Within GAM, Ga3N2As (P3m1) is found to have a density of states within about 0.4 eV of the Fermi level of 0.086 states/eV per atom.

Within SCAN+rVV10, TiMo7N8 (P-6m2) is found to have a density of states within about 0.4 eV of the Fermi level of 0.387 states/eV per atom.

Within r²SCAN+rVV10, Ni_Ag in intermetallic Sr3Pd7Ag2 (C2/m) (1 in 6) is found to have a density of states within about 0.4 eV of the Fermi level of 0.405 states/eV per atom, a spin polarisation near the Fermi level of -10.82 %, a net spin moment of the cell of 1.108 μB and a largest spin moment on one atom of 0.862 μB.

Within r²SCAN+SOC, Ag_Zn in intermetallic ScPt6Zn (P4/mmm) (1 in 4) is found to have a density of states within about 0.4 eV of the Fermi level of 0.712 states/eV per atom.

Within r²SCAN+SOC, intermetallic Ca3HfPd4 (P4/mmm) (remark: doubtful) is found to have a density of states within about 0.4 eV of the Fermi level of 0.485 states/eV per atom.

Within HSE, As_C (site 1 of 3) in SnSi5C3Ge3 (Pmm2) (1 in 12) is found to have a density of states within about 0.4 eV of the Fermi level of 0.071 states/eV per atom.

B_N (next to 1 Mo and 5 Ta) in tantalum molybdenum nitride (Ta3MoN4) (P2/m) (1 in 16) was studied in GGA-PBEsol, where its density of states within about 0.4 eV of the Fermi level equals 0.314 states/eV per atom.

Within LAK, hP16-WB3 (P63/mmc) is found to have a density of states within about 0.4 eV of the Fermi level of 0.081 states/eV per atom.

Gd_Y (12-fold site) in yttrium copper silicide (Y3Cu4Si4) (C2/m) (1 in 9) was studied in GGA-PBEsol, where its density of states within about 0.4 eV of the Fermi level equals 0.254 states/eV per atom, its spin polarisation near the Fermi level equals -1.56 %, its net spin moment of the cell equals 7.027 μB and its largest spin moment on one atom equals 6.999 μB.

Within r²SCAN-L, Hf_Sc in intermetallic ScAu (Pm-3m) (1 in 16) is found to have a density of states within about 0.4 eV of the Fermi level of 0.843 states/eV per atom.

Within N12, Fe_Pt (next to 8 Nb and 4 Pt) in intermetallic Nb2Pt3 (C2/m) (1 in 21) is found to have a density of states within about 0.4 eV of the Fermi level of 0.721 states/eV per atom.

Sb_S (site 3 of 5) in Sn4S5SeTe2 (Pm) (1 in 10) was studied in N12, where its density of states within about 0.4 eV of the Fermi level equals 0.276 states/eV per atom.